When InCl3 adsorbed on the clean anatase TiO2(101) surface (coverage 0.86 per nm², intact) is calculated with r2SCAN+rVV10, the closest bonding distance of adsorbate Cl to surface Ti is 2.68 angstrom, the closest bonding distance of adsorbate In to surface O is 2.09 angstrom and the largest In-Cl bond length change upon adsorption is 0.096 angstrom. We ran RPBE-D3//r2SCAN+rVV10 on MeSO3H adsorbed on hydroxylated monoclinic HfO2(-111), with 2.3 terminal OH and 2.3 bridging OH per nm² (coverage 0.76 per nm², reacted: split into CH3SO3 (on Hf) and H (on O), 1 O-H bond opened) (remark: not checked against measurements; other products may be lower) and found that its reactive adsorption energy from the gas (negative if exothermic) is -2.00 eV. When the reaction BH3(g) + H* → BH2* + H2(g) (exchange with a surface group; the two bonds swap partners) at a surface Si atom on H-covered Si0.75Ge0.25(001) 2×1 surface, epitaxially strained by −1.0% to match Si (2.36 nm² cell) is calculated with rev-vdW-DF2//r2SCAN+rVV10 (remark: not checked against measurements; one random arrangement of the alloy; other bonds change too), the overall reaction energy, from separated reactants to separated products is -0.24 eV. We ran r2SCAN on an O atom (bonded to 1 In, 1 Ga and 1 Zn; to 1 In, 1 Ga and 2 Zn without the defect; 2.66 Å from the defect) at an O vacancy holding one H (charge +1; as H on metal; the missing O was bonded to 1 In, 1 Ga and 1 Zn; nearest metals Ga at 1.7 Å, Zn at 2.1 Å, In at 2.3 Å, Zn at 2.8 Å and Zn at 3.0 Å) in a-InGaZnO4 (remark: not checked against measurements; a learned potential made the glass; without the cell's charged background, about 0.2 eV higher per unit of positive charge; with the core hole its sign may differ) and found that its O 1s binding energy shift in the initial-state approximation, relative to the O mean in the pristine film is 0.16 eV and its initial-state O 1s core-level binding energy shift relative to the same atom in the defect-free structure is 0.33 eV.